Calculated properties

formula	space group	method	polycrystalline shear modulus in the Voigt-Reuss-Hill approximation [GPa]	Young's modulus (Voigt–Reuss–Hill average) [GPa]	second-order elastic constant C11 [GPa]	second-order elastic constant C12 [GPa]	second-order elastic constant C13 [GPa]
Al3AsSb2	P63mc	DFT (PBEsol)	30.44	77.74	102.1	39.28	29.67